{"formula": "CHCOH/Ru(10-15)", "xc": "RPBE//rev-vdW-DF2", "remark": "the same calculation in rev-vdW-DF2 missed its lab check on binding energies", "harmonic free energy of adsorption at 10 Pa and 200 °C [eV]": -1.55, "harmonic free energy of adsorption at 10 Pa and 300 °C [eV]": -1.27, "harmonic free energy of adsorption at 10 Pa and 400 °C [eV]": -1.00}
{"formula": "AlCl/Mo(110)", "xc": "optB88-vdW//rev-vdW-DF2", "remark": "the same calculation in rev-vdW-DF2 missed its lab check on binding energies; some starts fell apart, so it may be short-lived", "harmonic free energy of adsorption at 10 Pa and 200 °C [eV]": -1.50, "harmonic free energy of adsorption at 10 Pa and 300 °C [eV]": -1.27, "harmonic free energy of adsorption at 10 Pa and 400 °C [eV]": -1.05}
{"formula": "TaCl4 surface species on a TaSi2(10-12) slab with silicon termination", "xc": "RPBE//rev-vdW-DF2", "remark": "the same calculation in rev-vdW-DF2 missed its lab check on binding energies; some starts fell apart, so it may be short-lived", "harmonic free energy of adsorption at 10 Pa and 200 °C [eV]": 0.53, "harmonic free energy of adsorption at 10 Pa and 300 °C [eV]": 0.82, "harmonic free energy of adsorption at 10 Pa and 400 °C [eV]": 1.11}
{"formula": "SiH4 adsorbed on Mo/Si-terminated tetragonal MoSi2(110)", "xc": "rev-vdW-DF2", "remark": "this method missed its lab check on binding energies", "harmonic free energy of adsorption at 10 Pa and 200 °C [eV]": -0.21, "harmonic free energy of adsorption at 10 Pa and 300 °C [eV]": 0.02, "harmonic free energy of adsorption at 10 Pa and 400 °C [eV]": 0.24}
{"formula": "Zn_ad on Ir(111)", "xc": "RPBE//rev-vdW-DF2", "remark": "the same calculation in rev-vdW-DF2 missed its lab check on binding energies", "harmonic free energy of adsorption at 10 Pa and 200 °C [eV]": -0.29, "harmonic free energy of adsorption at 10 Pa and 300 °C [eV]": -0.09, "harmonic free energy of adsorption at 10 Pa and 400 °C [eV]": 0.11}
{"formula": "AlClF2 surface species on an Al3Ta(110) slab with aluminum termination", "xc": "r²SCAN+rVV10//rev-vdW-DF2", "remark": "the same calculation in rev-vdW-DF2 missed its lab check on binding energies", "harmonic free energy of adsorption at 10 Pa and 200 °C [eV]": -1.38, "harmonic free energy of adsorption at 10 Pa and 300 °C [eV]": -1.12, "harmonic free energy of adsorption at 10 Pa and 400 °C [eV]": -0.86}
{"formula": "TiI3(ads) on TiSi2(021) (C49 structure, Si termination, a < c < b)", "xc": "RPBE//rev-vdW-DF2", "remark": "the same calculation in rev-vdW-DF2 missed its lab check on binding energies", "harmonic free energy of adsorption at 10 Pa and 200 °C [eV]": 0.13, "harmonic free energy of adsorption at 10 Pa and 300 °C [eV]": 0.41, "harmonic free energy of adsorption at 10 Pa and 400 °C [eV]": 0.70}
{"formula": "CH2NH adsorbed on Al/Sc-terminated Al3Sc(111)", "xc": "optB88-vdW//rev-vdW-DF2", "remark": "the same calculation in rev-vdW-DF2 missed its lab check on binding energies", "harmonic free energy of adsorption at 10 Pa and 200 °C [eV]": -0.81, "harmonic free energy of adsorption at 10 Pa and 300 °C [eV]": -0.54, "harmonic free energy of adsorption at 10 Pa and 400 °C [eV]": -0.28}
{"formula": "CH3CH(CH3)OH/γ-TiAl(110) (Al-terminated)", "xc": "r²SCAN+rVV10//rev-vdW-DF2", "remark": "the same calculation in rev-vdW-DF2 missed its lab check on binding energies; the slab's lower magnetic state isn't used", "harmonic free energy of adsorption at 10 Pa and 200 °C [eV]": 0.31, "harmonic free energy of adsorption at 10 Pa and 300 °C [eV]": 0.55, "harmonic free energy of adsorption at 10 Pa and 400 °C [eV]": 0.80}
{"formula": "CH3Cl/Rh(111)", "xc": "rev-vdW-DF2", "remark": "this method missed its lab check on binding energies", "harmonic free energy of adsorption at 10 Pa and 200 °C [eV]": 0.49, "harmonic free energy of adsorption at 10 Pa and 300 °C [eV]": 0.71, "harmonic free energy of adsorption at 10 Pa and 400 °C [eV]": 0.92}
{"formula": "CH2CCH2/RhAl(110) with mixed Al/Rh termination", "xc": "optB88-vdW//rev-vdW-DF2", "remark": "the same calculation in rev-vdW-DF2 missed its lab check on binding energies", "harmonic free energy of adsorption at 10 Pa and 200 °C [eV]": -0.24, "harmonic free energy of adsorption at 10 Pa and 300 °C [eV]": 0.03, "harmonic free energy of adsorption at 10 Pa and 400 °C [eV]": 0.30}